First-principles data

Q: What does HSE12s give for a (010) slab of Bi2 Se1 Te2 (space group P21/m) (t_film = 8.7 Å) (remark: doubtful: it includes the strain energy of another functional's geometry)?
A: The surface energy is 0.18 J/m2.

Task: estimate the HSE result for a (100) slab of Ag3 Ga1 Sr1 (space group I4mm) (t_film = 9.4 Å) (remark: doubtful: it includes the strain energy of another functional's geometry).
Answer: surface energy 0.71 J/m2

Q: What does GGA-PBEsol give for a (110) slab of Cu1 Rh5 (space group P4/mmm) (t_film = 7.6 Å)?
A: The surface energy is 2.72 J/m2.

Task: estimate the BEEF-vdW result for the (110) surface of Sr3BeN2O (space group P4/mmm) (10.6 Å film) (remark: doubtful: it includes the strain energy of another functional's geometry).
Answer: surface energy 0.57 J/m2